crystal	symmetry	case	theory	remark	E_f [eV]
Sc2Cu2Bi	P4/mbm, No. 127	neutral scandium antisite on the bismuth site, 30-atom supercell, elemental reference states	PET-OMat-S (machine-learned potential)	doubtful: it relaxed to a cell whose proportions differ from the given one's by over 8%	0.0
Ti2Ga	I4/mmm, No. 139	neutral gallium antisite on the titanium site, 27-atom cell, Ga-rich growth conditions	DFT (r2SCAN)	-	-0.6
Y5PdCu4	P4/mmm, No. 123	neutral palladium vacancy, 40-atom supercell, elemental reference states	hybrid DFT (HSE06)	doubtful: it includes the strain energy of another functional's geometry	2.5
HfCo3Al2	P-3m1, No. 164	neutral hafnium vacancy, 36-atom supercell, elemental reference states	hybrid DFT (HSE06)	doubtful: it includes the strain energy of another functional's geometry	3.6
Sr2MgAu3Al4	P-4m2, No. 115	neutral aluminum vacancy (site 2 of 3), 30-atom supercell, elemental reference states	mBEEF	doubtful: it includes the strain energy of another functional's geometry	1.7
ZrNbCo4	F-43m, No. 216	neutral zirconium antisite on the cobalt site, 24-atom supercell, elemental reference states	DFT (r2SCAN)	-	1.1
IrPt3Sb8	R-3, No. 148	neutral helium interstitial, 24-atom supercell, elemental reference states	AM05	doubtful: it includes the strain energy of another functional's geometry	2.0
Cd5Zn2S4Se3	R3m, No. 160	neutral selenium vacancy (site 1 of 3), 42-atom supercell, elemental reference states	PET-OMat-S+D3(BJ) (machine-learned potential)	-	2.2